Crystal & Symmetry & Case & Method & Remark & Result \\
\hline
the gas-phase protolysis ZrCl2I2 + HI → ZrClI3 + HCl & - & - & PW6B95-D3(BJ)//ωB97X-D3(BJ) & the same calculation in ωB97M-V missed its lab check on transition metals' reaction enthalpies & enthalpy of reaction at 298 K 9.9 kJ mol⁻¹ \\
ZnO (zinc oxide) & - & vacancy–lithium defect pair (V$_{Zn}$–Li$_{Zn}$), charge -1, spin 1, about C1 symmetry, nucleus: O with 3 Zn at 2.00 to 2.02 Å, 3.68 Å from the atom with the most spin & HSE & - & p-projected spin magnetization within the atom's PAW sphere 0.679 electrons \\
extra Ge atom in amorphous SiO$_2$ with one OH group per six Si & - & Fermi level at mid-gap & r²SCAN & not checked against measurements; the glass is a bond-switching model; no lower charge was tried & energetically favoured charge state 0.00 e \\
dissociation step *CCCHCHCC → *CHCHCC + *C2 on the (0001) facet of Ti$_5$Si$_3$ terminated by both Si and Ti & - & - & harmonic transition-state theory on RPBE//rev-vdW-DF2 & the program warned about an electronic state; an adsorbed atom has sunk below the surface & log10 k$_b$ (s⁻¹ per site, unit coverages) at 300 °C -12.1 \\
amorphous In-Ga oxide (In:Ga = 2:1) & - & In atom (neighbours O at 2.11, 2.12, 2.14 and 2.36 Å; H at 1.78 Å; nearest metal Ga at 3.04 Å; 1.78 Å from the defect) at interstitial H (charge -1; as H on metal; nearest metals In at 1.8 Å, In at 2.0 Å, Ga at 2.4 Å, Ga at 3.3 Å and Ga at 3.6 Å) & r²SCAN & such values missed their lab check, which had only other elements; a learned potential made the glass; usually not the lowest form at this charge & ¹¹⁵In NMR quadrupolar coupling parameter C_Q -212 MHz; quadrupolar asymmetry parameter η$_Q$ 0.63 \\
amorphous In-Ga oxide (In:Ga = 3:1) & - & In atom (bonded to 6 O; 2.73 Å from the defect) at an O vacancy holding two H (charge +2; as one H on metal and a hydroxyl; the missing O was bonded to 3 In and 1 Ga; nearest metals In at 2.1 Å, Ga at 2.2 Å, In at 2.2 Å, In at 2.5 Å and In at 3.4 Å) & r²SCAN & not checked against measurements; a learned potential made the glass; without the cell's charged background, about 0.2 eV higher per unit of positive charge; with the core hole its sign may differ & initial-state contribution to the In 1s binding energy shift from the average over In atoms in the defect-free film 0.25 eV; initial-state indium 1s core-electron binding energy minus that of the same atom without the defect 0.39 eV \\
amorphous indium-zinc oxide (2:1 In:Zn) & - & O atom (bonded to 1 In and 3 Zn; 3.42 Å from the defect) at an O vacancy holding one H (charge +1; as H on metal; the missing O was bonded to 3 In; nearest metals In at 1.7 Å, In at 2.0 Å, In at 3.3 Å, Zn at 3.5 Å and In at 3.6 Å) & LAK on r2SCAN geometries & such values missed their lab check; a learned potential made the glass; includes a lasting rearrangement of the glass & C_Q(¹⁷O) -2.50 MHz \\
thermal ALD of Ni$_2$Al$_3$ on Al-terminated Ni$_2$Al$_3$(10-11) using Ni(Me-amd)2 followed by Al(CH$_3$)$_2$Cl and then H$_2$ & - & doses: 10 Pa for 2 s then 100 Pa for 10 s then 100 Pa for 10 s, with 5 s purges, Me-amd: N,N'-dimethylacetamidinate & a mean-field microkinetic model on r2SCAN+rVV10//rev-vdW-DF2 (worse than guessing on published processes) & this model missed its lab check; growth from the precursor alone may be false; the precursor already loosens a ligand as it lands; the model has no sink for the precursor's carbon, so any that stays limits growth; saturation is unsure, as dense layers rebuild the surface; growth, with solid C favoured; the co-reactant alone keeps depositing its own metal & net Al growth per cycle at 300 °C 7.1 atoms/nm²; net Ni growth per cycle at 300 °C 4.5 atoms/nm² \\
cassiterite (SnO$_2$) & - & niobium–aluminum defect pair (Nb$_{Sn}$–Al$_{Sn}$), charge +1, spin 1/2, about Cs symmetry, nucleus: O with 1 Al at 1.93 Å and 2 Sn at 2.10 Å, 2.69 Å from the atom with the most spin, mean of 2 alike & HSE & - & isotropic ¹⁷O hyperfine constant A$_{iso}$ -7.14 MHz; ¹⁷O anisotropic HFCC A$_{aniso}$ (A∥ = A$_{iso}$ + 2A_aniso) -7.81 MHz; ¹⁷O quadrupolar coupling constant C$_Q$ 5.99 MHz; electric field gradient asymmetry parameter 0.08; net spin within the atom's Voronoi cell 0.043 electrons; s-orbital spin population in the atom's PAW sphere 0.001 electrons \\
N diffusing along the Ir(111)/TiN(111) CSL interface (Ti termination) & - & matched at 16:13 surface cells, rotated by 13.9°, TiN strained by 0.8% and 0.8% & RPBE & the same calculation in r2SCAN missed its lab check; an idealized interface & Arrhenius activation energy for diffusion along [-101], including any point-defect formation term 1.83 eV; Arrhenius activation energy for diffusion along [1-21], including any point-defect formation term 1.83 eV; change in diffusion activation energy from bulk to boundary (direction of lowest activation energy) -0.18 eV; minimum Q$_{gb}$ plus segregation energy, relative to lattice diffusion -2.60 eV \\
Cu$_3$Sn intermetallic & No. 59 & D0a structure, axes b < c < a, in tension along [001], other stresses relaxed & r²SCAN & - & transverse strain along [100] at 15% tensile strain -3.6 %; transverse strain along [100] at 16.2% tensile strain -4.0 %; transverse strain along [100] at 17.5% tensile strain -4.5 % \\
monoclinic Ga$_2$O$_3$ & - & zinc–hafnium defect pair (Zn$_{Ga}$–Hf$_{Ga}$), charge +1, spin 1/2, on the Ga site with 4 O at a mean 1.84 Å and the Ga site with 6 O at a mean 2.00 Å, about C1 symmetry, nucleus: Zn with 4 O at 1.90 to 1.98 Å, part of the defect, 1.98 Å from the atom with the most spin & HSE & the isotropic part lacks core polarization & smallest-magnitude principal value of the ⁶⁷Zn hyperfine tensor -9.26 MHz; middle ⁶⁷Zn A-tensor principal value (ordered by magnitude) -9.52 MHz; ⁶⁷Zn A-tensor principal value (largest by magnitude) -12.8 MHz \\
interfacial Cl at coincident Cu(111)/w-AlN(000-1) (N-terminated) & - & one solute atom per 0.72 nm², matched at 13:9 surface cells, rotated by 13.9°, AlN strained by -2.2% and -2.2% & GGA-PBEsol & the same calculation in r2SCAN missed its lab check; an idealized interface, with no sites tried inside the AlN; the cell's two interfaces act on each other across the thin layer; it's nearly two separate defects in one place; may depend strongly on the coverage; the conductor would break within itself first; the fracture surfaces are metastable; includes a transfer of charge that parted faces wouldn't have & solute-induced change in the work of separation per solute atom in the Rice-Wang model, solute on the AlN side after fracture (negative = embrittling) -1.57 eV \\
uncovered (0001) face of ruthenium & - & band of the antisymmetric deformation of CH3 bonded to O (2 modes per cell) at the reacting site before the step OMe* + H* → MeOH (earlier: MeOH dissociates at a bond to H), 1.0 nm² cell & r2SCAN+rVV10 & not checked against measurements & IR intensity per cell with the field normal to the surface 0.0 km/mol \\
Cu(CH$_3$) on the (101) face of Al/Cu-terminated θ-CuAl$_2$ & - & - & optB88-vdW//rev-vdW-DF2 & the same calculation in rev-vdW-DF2 missed its lab check & formation energy (reference species: Cu(s), CH$_4$(g), H$_2$(g)) 0.55 eV \\
monoclinic HfO$_2$ & No. 14 & rhodium at the hafnium position (Rh$_{Hf}$), charge -2, spin 1/2, about C1 symmetry, nucleus: O with 2 Hf at 1.98 Å and 1 Rh at 2.20 Å, 2.2 Å from the atom with the most spin & PBEsol on HSE06 geometries & - & isotropic ¹⁷O hyperfine constant A$_{iso}$ -56.0 MHz; ¹⁷O anisotropic HFCC A$_{aniso}$ (A∥ = A$_{iso}$ + 2A_aniso) -17.4 MHz; ¹⁷O quadrupolar coupling constant C$_Q$ -1.90 MHz; net spin within the atom's Voronoi cell 0.110 electrons \\